Calculated properties

LDA predicts that NiSbS (P213) has a density of states within about 0.4 eV of the Fermi energy of 0.480 states/eV per atom.

HSE06 predicts that a neutral vacant Zn site in Au6ZnGa (C2/m) (32-atom cell, from the pure elements) (remark: doubtful: it includes the strain energy of another functional's geometry) has a formation energy E_f of 0.3 eV.

r²SCAN gives the Bi2Se3(0001) surface (R-3c) (9.7 Å film) a VBM depth below vacuum of 4.9 eV.

N12 gives a Nb-on-Ta substitution in Ti2TaSi6 (C222) (1 in 4) a density of states within about 0.4 eV of the Fermi energy of 0.330 states/eV per atom.

r²SCAN gives a neutral vacant Li site in Li4Sr3Si2N6 (C2/m) (45-atom cell, from the pure elements) a formation energy E_f of 2.2 eV.

PBEsol predicts that the Sc3Hf2NbN6(010) surface (C2/m) (9.4 Å film) has a work function Φ of 2.9 eV.

r2SCAN+D3(BJ)-ATM predicts that a neutral Ge-on-Pt antisite in a sheet of Ge2PtS2Te2 (35-atom cell) has a VBM depth below vacuum of 5.9 eV.

HISS predicts that the Ag2Te3(010) surface (Immm) (13.0 Å film) (remark: doubtful: it includes the strain energy of another functional's geometry) has a surface energy per unit area of 0.4 J m⁻².

mTASK predicts that the ordered FeGe0.5Si0.5(110) surface (P4/mmm) (5.9 Å film) has a density of states within about 0.2 eV of the Fermi energy of 0.780 states/eV per atom, a degree of spin polarisation around EF of -52.54 % and a maximum site-projected spin moment of 2.521 μB.

optB86b-vdW predicts that the (11-20) surface of wurtzite MnTe (P63mc) (4.4 Å film) (remark: not the ground state; doubtful: it includes the strain energy of another functional's geometry) has a surface energy per unit area of 0.4 J m⁻².

PBEsol predicts that Cs2AgPbBrCl5 (I4) has a density of states within about 0.4 eV of the Fermi energy of 0.156 states/eV per atom, a modulus of rigidity (Hill average) of 11.28 GPa, an E_VRH of 30.19 GPa, a max. Γ phonon freq. (computed cell) of 239.0 1/cm, an energy of mixing ΔE_mix (reference states: Cs2AgPbCl6 and Cs2AgPbBr6, both in space group I4/m) of 2.670 meV/atom and a νH of 0.338.

HSE06 predicts that RbICl (P-1) has a formation energy per atom of -1.4 eV atom⁻¹.